When monoclinic Ge2 Hf1 N4 (Pm, monoclinic) is calculated with HSE06@PBE, the calculated Eg (direct) is 2.546 eV.
We ran LDA on orthorhombic calcium selenate (Cmcm, orthorhombic) (cell parameters taken from CaSO₄) and found that its calculated Eg (direct) is 4.459 eV.
We ran HSE06@PBE on trigonal ordered ZnS₀.₅Te₀.₅ (P3m1, trigonal) and found that its calculated Eg (direct) is 1.110 eV.
We ran PBE0 on Ti3Se2O4 (C2) (+3% biaxial strain in the (001) plane, other dimensions held) and found that its calculated Eg (direct) is 2.995 eV.